tetragonal BaO2 (I4/mmm), (001) surface, 13.7 Å film by DFT (PBE) -> electron affinity 2.17 eV